Within rigid-ion Morse (force field), MgZn<sub>2</sub>O<sub>3</sub> (No. 8) (under biaxial strain of -1.2% in the (100) plane) is found to have an E<sub>strain</sub> of 1.901 meV/atom and a direction-averaged in-plane stress σ<sub>ip</sub> (positive for tension) of -2.143 GPa.

Within SevenNet-0 (machine-learned potential), TiWN (No. 156) is found to have a formation energy of -0.92 eV/atom.

CuAu-ordered GaP<sub>0.5</sub>As<sub>0.5</sub> (under biaxial strain of +1% in the (001) plane) was studied in DFT-PBE (remark: doubtful), where its ⟨ε<sub>∞</sub>⟩ equals 13.34.

Within DFT-PBEsol, cubic SrSnO3 (Pm-3m) (at 16 GPa) (remark: doubtful) is found to have a m<sub>h</sub>* (harmonic average over directions) of 0.928 m₀.